First-principles data

hybrid DFT (HSE06) gives the Cu$_{\mathrm{Ni}}^{0}$ defect in NiCu$_2$Si (I$\bar{4}$m2) (32-atom host supercell, chemical potentials taken from the elemental phases) (remark: doubtful: it includes the strain energy of another functional's geometry) a ΔE$_f$ of 0.55 eV. DFT (PBEsol) gives the Fe$_{\mathrm{Pt}}^{0}$ defect in Fe$_3$PtNi$_4$ (R$\bar{3}$m) (32-atom host supercell, chemical potentials taken from the elemental phases) a ΔE$_f$ of 0.55 eV. DFT (r2SCAN) gives a neutral Ca-on-Ga antisite (8-fold site) in CaIrGa3 (I4mm) (25-atom cell, from the pure elements) (remark: doubtful: it includes the strain energy of another functional's geometry) a ΔE$_f$ of 0.95 eV. optB88-vdW gives the V$_{\mathrm{Pt}}^{0}$ defect (site 4 of 4) in Sc$_2$Pt$_9$Zn (P4/mmm) (24-atom host supercell, chemical potentials taken from the elemental phases) (remark: doubtful: it includes the strain energy of another functional's geometry) a ΔE$_f$ of 1.31 eV. MS-PBEl gives a neutral Ta vacancy (next to 1 S and 5 Se) in Hf3Ta2S2Se8 (Cm) (30-atom cell, from the pure elements) (remark: doubtful: it includes the strain energy of another functional's geometry) a ΔE$_f$ of 3.30 eV. DFT (PBEsol) gives the Sb$_{\mathrm{Au}}^{0}$ defect in Ni$_3$AuSb$_8$ (R$\bar{3}$) (48-atom host supercell, chemical potentials taken from the elemental phases) a ΔE$_f$ of 0.81 eV. r²SCAN+rVV10 predicts that a neutral Zr vacancy (next to 3 Si and 4 Zn) in Zr2ZnSi (Amm2) (28-atom cell, from the pure elements) has a ΔE$_f$ of 3.98 eV. DFT (PBEsol) predicts that the Zn$_{\mathrm{Ga}}^{0}$ defect in Sc$_4$RhZnGa$_2$ (R$\bar{3}$m) (32-atom host supercell, chemical potentials taken from the elemental phases) has a ΔE$_f$ of 0.48 eV. DFT (r2SCAN) predicts that a neutral Ti-on-Ru antisite in Ti2Ru (Cmcm) (36-atom cell, Ti-rich) has a ΔE$_f$ of 0.50 eV. DFT (r2SCAN) gives the Te$_{\mathrm{In}}^{0}$ defect in Ba$_2$InTe$_4$ (P2$_1$/m) (28-atom host supercell, chemical potentials taken from the elemental phases) (remark: doubtful: the k-mesh, or the interpolation on it, may be too coarse) a ΔE$_f$ of 2.28 eV. DFT (LDA) gives the V$_{\mathrm{Se}}^{0}$ defect in Cd$_4$SSe$_2$Te (Amm2) (32-atom host supercell, chemical potentials taken from the elemental phases) (remark: doubtful: it includes the strain energy of another functional's geometry) a ΔE$_f$ of 2.68 eV. vdW-DF3-opt2 gives the V$_{\mathrm{Pd}}^{0}$ defect in Ca$_2$Pd$_3$Ag (R$\bar{3}$m) (24-atom host supercell, chemical potentials taken from the elemental phases) (remark: doubtful: it includes the strain energy of another functional's geometry) a ΔE$_f$ of 1.86 eV.